Q: What does r²SCAN give for Cu₂TlGa₅ (P4/nmm, #129)?
A: The density is 7.68 g/cm³, the energy above competing phases is 43 meV/atom, the cohesive energy is 3.04 eV/atom and the states at Fermi level is 0.33 per eV per atom.